Simulation summary

compound & space group & case & theory & remark & emission peak if radiative (electron capture at charge +2) [eV] \\
\hline
wurtzite GaN & P63mc & Mo on Ga's site & r2SCAN with HSE06 band edges & such peaks were too low in GaN & 1.30 \\